Hf4MnRh3(110) surface [P4/mmm], film 11.4 angstroms in thickness / DFT-HSE06 / density of states N(E) averaged over approximately EF ± 0.2 eV 0.355 states/eV per atom
TaP [P2_1/m] / DFT (LDA) / density of states N(E) averaged over approximately EF ± 0.4 eV 0.452 states/eV per atom
Sc2Zr2Ag [I4/mmm] / DFT-r2SCAN / atomic volume 22 A^3/atom
ZrIrGa5 [P4/mmm] / DFT-r2SCAN / density of states N(E) averaged over approximately EF ± 0.4 eV 0.345 states/eV per atom
Y3GaSi3(100) surface [Imm2], film 9.7 angstroms in thickness / WC / density of states N(E) averaged over approximately EF ± 0.2 eV 0.655 states/eV per atom
La4AsTe3 [I4/mmm], Cl substituting for Te (site 1 of 2), 16.7% Cl doping / DFT-HSE06 / density of states N(E) averaged over approximately EF ± 0.4 eV 0.452 states/eV per atom
LiZnPO4 [I-4] / DFT-PBEsol / effective mass of electrons 0.53 m_e
Pb2SnS3 [Pmmn], (001) surface, 11.8 Å film / DFT-r2SCAN / EA 2.9 eV